Calculated properties

elementary step AlH(CH3)2* → Al(CH3)2* + H* on RuAl(100) (Al termination) with PF3 pre-adsorbed at 1.9 per nm², periodic surface cell of 1.07 square nanometres by harmonic transition-state theory on r²SCAN+rVV10//rev-vdW-DF2 (remark: the same calculation in rev-vdW-DF2 missed its lab check on clean surfaces' barriers) => log10 of the backward rate constant in s⁻¹ (300 °C, per site at unit coverages) 7.4, log10 of the reaction probability per collision from the gas (300 °C, if the layer doesn't block it) 0.0